| compound | space group | system | theory | result |
|---|---|---|---|---|
| CuGaSnTe4 | I-4 | temperature: 600, bands: hse06, carriers: electrons, doping: 19 | strained cells' stresses (r2SCAN) | longitudinal elastic modulus (AMSET input) 57 GPa |
| ScTi4N5 | Immm | - | r2SCAN with the coupling to phonons | r2SCAN electronic specific heat coefficient γ, including any spin-orbit correction 14.64 mJ/(mol K²) |